DFT results

DFT (r2SCAN) run on amorphous indium gallium oxide with an atomic In:Ga ratio of 3:1, In atom (bonded to 6 O; 3.43 Å from the defect) at an O vacancy holding one H (charge +1; as H on metal; the missing O was bonded to 3 In and 1 Ga; nearest metals Ga at 1.8 Å, In at 2.2 Å, In at 2.3 Å, In at 2.8 Å and Ga at 3.4 Å) (remark: such values missed their lab check, which had only other elements; a learned potential made the glass; the sign means little, as η is near 1) finished: quadrupole coupling C_Q of ¹¹⁵In = -188 MHz, field-gradient asymmetry η = 0.92
DFT (r2SCAN) run on amorphous indium zinc oxide with an atomic In:Zn ratio of 2:1, In atom (bonded to 6 O; 3.89 Å from the defect) at an O vacancy holding one H (charge +1; as H on metal; the missing O was bonded to 2 In and 2 Zn; nearest metals Zn at 2.2 Å, Zn at 2.3 Å, In at 2.3 Å, In at 2.6 Å and In at 3.0 Å) (remark: such values missed their lab check, which had only other elements; a learned potential made the glass) finished: quadrupole coupling C_Q of ¹¹⁵In = 162 MHz, field-gradient asymmetry η = 0.69
LAK on r2SCAN geometries run on amorphous indium zinc oxide with an atomic In:Zn ratio of 5:1, In atom (bonded to 6 O; 3.99 Å from the defect) at interstitial H (charge -1; as H on metal; nearest metals In at 1.8 Å, In at 1.9 Å, In at 3.0 Å, In at 3.5 Å and Zn at 3.6 Å) (remark: such values missed their lab check, which had only other elements; a learned potential made the glass; usually not the lowest form at this charge) finished: quadrupole coupling C_Q of ¹¹⁵In = 173 MHz
HSE06 on r2SCAN geometries run on amorphous In-Ga oxide (In:Ga = 2:1), In atom (bonded to 7 O; 3.54 Å from the defect) at interstitial H (charge -1; as H on metal; nearest metals In at 2.0 Å, In at 2.0 Å, Ga at 3.0 Å, Ga at 3.2 Å and In at 3.5 Å) (remark: such values missed their lab check, which had only other elements; a learned potential made the glass; usually not the lowest form at this charge; includes a lasting rearrangement of the glass) finished: quadrupole coupling C_Q of ¹¹⁵In = 152 MHz
DFT (r2SCAN) run on In2O3 with an amorphous structure, In atom (with a share of the trapped electrons; neighbours O at 2.14, 2.17, 2.24 and 2.24 Å; nearest metal In at 3.09 Å; 1.69 Å from the defect) at an O vacancy (charge 0; the missing O was bonded to 4 In; nearest metals In at 1.7 Å, In at 2.0 Å, In at 2.3 Å, In at 2.7 Å and In at 3.4 Å) (remark: such values missed their lab check, which had only other elements; a learned potential made the glass) finished: quadrupole coupling C_Q of ¹¹⁵In = 140 MHz, field-gradient asymmetry η = 0.43
HSE06 on r2SCAN geometries run on amorphous indium gallium zinc oxide with an atomic ratio of In:Ga:Zn = 3:1:1, In atom (bonded to 4 O; to 6 O without the defect; 2.28 Å from the defect) at an O vacancy holding one H (charge +1; as H on metal; the missing O was bonded to 2 In, 1 Ga and 1 Zn; nearest metals Ga at 1.7 Å, In at 2.2 Å, In at 2.3 Å, Zn at 2.7 Å and Ga at 3.2 Å) (remark: such values missed their lab check, which had only other elements; a learned potential made the glass; includes a lasting rearrangement of the glass; the sign means little, as η is near 1) finished: quadrupole coupling C_Q of ¹¹⁵In = 294 MHz
LAK on r2SCAN geometries run on amorphous indium gallium zinc oxide with an atomic ratio of In:Ga:Zn = 3:2:1, In atom (bonded to 5 O; 3.74 Å from the defect) at an O vacancy holding one H (charge +1; as H on metal; the missing O was bonded to 3 In and 1 Ga; nearest metals In at 2.1 Å, In at 2.3 Å, In at 2.3 Å, Ga at 2.4 Å and Ga at 3.7 Å) (remark: such values missed their lab check, which had only other elements; a learned potential made the glass) finished: quadrupole coupling C_Q of ¹¹⁵In = 222 MHz
HSE06 on r2SCAN geometries run on amorphous indium gallium zinc oxide with an atomic ratio of In:Ga:Zn = 10:1:1, In atom (bonded to 5 O; 3.91 Å from the defect) at an O vacancy (charge +2; the missing O was bonded to 4 In; nearest metals In at 2.1 Å, In at 2.2 Å, In at 2.5 Å, In at 2.7 Å and In at 3.0 Å) (remark: such values missed their lab check, which had only other elements; a learned potential made the glass; includes a lasting rearrangement of the glass) finished: quadrupole coupling C_Q of ¹¹⁵In = -205 MHz